{"compound": "C at the Σ13 (431)[-111] symmetric tilt grain boundary in bcc Mo", "system": "interstitial, 0.99 solute atoms per nm²", "method": "r²SCAN", "nearest-neighbor C-Mo distance (shortest) [Å]": 2.13, "QTAIM (Bader) atomic charge of the C solute [e]": -1.47, "normal expansion relative to the clean grain boundary [Å]": 0.02}